DFT results

GGA-PBEsol gives a neutral Ti interstitial in TiSnTaS6 [P3m1] (36-atom cell, from the pure elements) (remark: doubtful: it includes the strain energy of another functional's geometry) a formation energy of -2.0 eV.

SevenNet-l3i5 (machine-learned potential) predicts that a neutral Co-on-Si antisite (next to 7 Co, 5 Ge and 1 Si) in Co2GeSi [P21] (32-atom cell, from the pure elements) has a formation energy of 1.3 eV.

SevenNet-0 (machine-learned potential) predicts that neutral Pt_i in Pt4GeSi3 [Pmc21] (32-atom cell, chemical potentials of the pure elements) has a formation energy of 0.7 eV.

SCAN gives neutral V_Pb in Li2MgPb intermetallic [Fm-3m] (32-atom cell, chemical potentials of the pure elements) (remark: doubtful: it includes the strain energy of another functional's geometry) a formation energy of 2.3 eV.

PET-OMat-S (machine-learned potential) gives neutral V_Ti (3-fold site) in titanium carbide Ti8C5 [R-3m] (C-rich environment, 26 atoms per supercell) a formation energy of 2.7 eV.

GGA-PBEsol predicts that neutral vanadium on the tantalum site (14-fold site) in Ta3V intermetallic [P2/m] (-0.8% biaxial strain in the (001) plane (cubic {211}), 32-atom supercell, Ta-rich conditions) has a formation energy of -0.2 eV.

PBE+D2 predicts that neutral V_Ca in calcium boride CaB6 [Pm-3m] (B-rich environment, 56 atoms per supercell) (remark: doubtful: it includes the strain energy of another functional's geometry) has a formation energy of 2.9 eV.

PET-OMat-S (machine-learned potential) gives neutral N_Si in Ge3Si3N8 [P-6] (28-atom cell, chemical potentials of the pure elements) a formation energy of 9.6 eV.

GGA-PBEsol predicts that neutral V_Si in chalcopyrite ZnSiAs2 (-1% biaxial strain in the (001) plane of the ordered structure, 32-atom supercell, referenced to the pure elements) has a formation energy of 3.0 eV.

GGA-PBE predicts that neutral H_i in tantalum molybdenum carbide TaMoC2 [P-6m2] (36-atom cell, chemical potentials of the pure elements) has a formation energy of -0.1 eV.

GGA-PBEsol gives neutral Al_In in CuAu-ordered InAlAs2 [P-4m2] (32-atom cell, chemical potentials of the pure elements) a formation energy of -0.5 eV.

rev-vdW-DF2 gives neutral V_S (site 1 of 3) in HfTaS3Se [P3m1] (24-atom cell, chemical potentials of the pure elements) (remark: doubtful: it includes the strain energy of another functional's geometry) a formation energy of 3.9 eV.

revPBE+D3(BJ) predicts that neutral Ge_Sn (next to 3 Ge and 1 Sn) in Ge2Sn3 [C2/m] (Sn-rich environment, 30 atoms per supercell) (remark: doubtful: it includes the strain energy of another functional's geometry) has a formation energy of 0.1 eV.

SevenNet-0 (machine-learned potential) predicts that neutral V_Cs in cesium osmium oxide CsOs2O6 [Fd-3m] (36-atom cell, chemical potentials of the pure elements) has a formation energy of 3.2 eV.

vdW-DF-cx gives neutral Te_Cd in Cd4TeSe3 [P-43m] (32-atom cell, chemical potentials of the pure elements) (remark: doubtful: it includes the strain energy of another functional's geometry) a formation energy of 2.5 eV.

LDA gives neutral V_Te (site 1 of 4) in tungsten molybdenum telluride WMo3Te8 [P-6m2] (36-atom cell, chemical potentials of the pure elements) (remark: doubtful: it includes the strain energy of another functional's geometry) a formation energy of 2.5 eV.